{"compound": "wolframite-type MgWO4", "method": "r2SCAN", "specific heat at 300 K [J/(g K)]": 0.401}
{"compound": "ordered SrTe0.25Se0.75", "space_group": "P2/c, monoclinic", "system": "300 K", "method": "r2SCAN+rVV10", "frequency below which heat is carried in 100 nm grains (50%) [cm-1]": 63, "frequency below which heat is carried in 100 nm grains (90%) [cm-1]": 107}
{"compound": "WPt", "space_group": "Pmma", "method": "PBEsol with spin–orbit coupling", "phonon energy below which half of the resistivity at 77 K lies [meV]": 16}
{"compound": "Bi4 Ge1 Se7", "space_group": "P-3m1, trigonal", "method": "r2SCAN with spin–orbit coupling", "remark": "The undoped crystal's own electrons and holes change the coefficient by 10 μV/K or more up to 10¹⁸ per cm³ at 300 K, up to 10¹⁹ at 600 K and up to 10²⁰ at 900 K, and the second set's often at heavier doping and lower temperature too. Those values, of which some even have their sign reversed, hang on the gap, and on giving electrons and holes the same relaxation time. r2SCAN usually makes a gap too narrow. HSE06 gives these bands a gap of 0.23 eV", "undoped conductivity over relaxation time (300 K) [×10¹⁸ per Ω m s]": 0.051, "undoped conductivity over relaxation time (600 K) [×10¹⁸ per Ω m s]": 0.56, "undoped conductivity over relaxation time (900 K) [×10¹⁸ per Ω m s]": 1.8}
{"compound": "Au1 K1 S1", "space_group": "Cmcm, orthorhombic", "system": "n-type carriers", "method": "HSE06 with spin–orbit coupling", "highest power factor over relaxation time (300 K) [×10¹⁰ W/(m K² s)]": 4.2, "highest power factor over relaxation time (600 K) [×10¹⁰ W/(m K² s)]": 14, "highest power factor over relaxation time (900 K) [×10¹⁰ W/(m K² s)]": 30}
{"compound": "Mg2 O6 Te1 Zn1", "space_group": "R3, rhombohedral", "method": "r2SCAN", "remark": "signs depend on the cell's orientation", "ions' part of the Pockels coefficient (r33) [pm/V]": 3.06, "ions' part of the Pockels coefficient (r13) [pm/V]": 0.73, "ions' part of the Pockels coefficient (r11) [pm/V]": -0.28, "ions' part of the Pockels coefficient (r51) [pm/V]": 0.38, "ions' part of the Pockels coefficient (r41) [pm/V]": 0.31, "ions' part of the Pockels coefficient (r22) [pm/V]": 0.14}
{"compound": "wolframite InNbO4", "method": "r2SCAN", "electronic permittivity": 4.84, "ionic permittivity": 14.8, "refractive index": 2.20, "birefringence": 0.106, "reflectance below the gap": 0.141, "electronic polarisability [Å³ per formula unit]": 9.72}
{"compound": "In1 Ni1 Pr1", "space_group": "P-62m, hexagonal", "method": "r2SCAN", "vibrational free energy (50 K) [meV/atom]": 19, "vibrational free energy (100 K) [meV/atom]": 13, "vibrational free energy (200 K) [meV/atom]": -15, "vibrational free energy (298 K) [meV/atom]": -54, "vibrational free energy (600 K) [meV/atom]": -218, "vibrational free energy (1000 K) [meV/atom]": -497}
{"compound": "Ge1 S2", "space_group": "P42/nmc, tetragonal", "system": "300 K", "method": "r2SCAN+rVV10", "lattice thermal conductivity [W/(m K)]": 25, "isotopically pure lattice thermal conductivity [W/(m K)]": 27, "lattice thermal conductivity in 100 nm grains [W/(m K)]": 16, "lattice thermal diffusivity [mm²/s]": 15, "isochoric heat capacity [MJ/(m³ K)]": 1.64, "heat capacity weighted anharmonic linewidth percent of frequency": 0.76}
{"compound": "L12 Cu3Al", "system": "300 K", "method": "r2SCAN", "cubic forces at classical thermal displacements percent of harmonic": 18, "four phonon percent of heat carrying phonons scattering": 12, "tunnelling percent of conductivity": 2}
{"compound": "Bi2 Br1 Ho1 O4", "space_group": "P4/mmm, tetragonal", "method": "r2SCAN", "remark": "4f levels left out", "calculated least direct gap [eV]": 2.24, "calculated band gap with spin-orbit coupling [eV]": 1.65, "calculated least direct gap with spin-orbit coupling [eV]": 2.08}
{"compound": "ordered CuIn0.5Al0.5SeS", "space_group": "P1, triclinic", "method": "r2SCAN with spin–orbit coupling", "remark": "The undoped crystal's own electrons and holes change the coefficient by 10 μV/K or more up to 10¹⁸ per cm³ at 900 K, and the second set's often at heavier doping and lower temperature too. Those values hang on the gap, and on giving electrons and holes the same relaxation time. r2SCAN usually makes a gap too narrow. HSE06 gives these bands a gap of 1.71 eV", "undoped Seebeck coefficient (600 K) [μV/K]": -562, "undoped Seebeck coefficient (900 K) [μV/K]": -383}